Simulation summary

Formula  Case  Functional  Remark  Initial-state N 1s binding-energy shift from the perfect crystal (one atom 0.9 Å from the defect's centre) [eV]  Initial-state N 1s binding-energy shift from the perfect crystal (one atom 2.1 Å from the defect's centre) [eV]  Initial-state N 1s binding-energy shift from the perfect crystal (one atom 2.4 Å from the defect's centre) [eV]  Initial-state Si 2p binding-energy shift from the perfect crystal (one atom 2.5 Å from the defect's centre) [eV]  Initial-state Si 2p binding-energy shift from the perfect crystal (one atom 2.6 Å from the defect's centre) [eV]  Initial-state N 1s binding-energy shift from the perfect crystal (one atom 2.6 Å from the defect's centre) [eV]
β-Si₃N₄  C–Mg complex (C_Si–Mg_Si), defect charge of -2  DFT (r2SCAN)  such values missed their lab check  -0.98  0.32  -2.55  -0.73  -1.08  -3.06